{"formula": "MgCdHgTe3", "sg": "P3m1, #156", "xc": "r2SCAN+rVV10", "C33 [GPa]": 65.27, "C44 [GPa]": 11.58, "VRH Poisson's ratio": 0.353, "polycrystalline longitudinal sound velocity [km s⁻¹]": 3.194, "transverse elastic wave velocity in the polycrystal [km s⁻¹]": 1.521, "Debye temperature derived from elastic moduli [K]": 156.7}
{"formula": "SnPb2S3", "sg": "I4/mmm, #139", "case": "-1.5% axial strain in the [001] direction", "xc": "PBE", "mean ε_trans [%]": 0.157}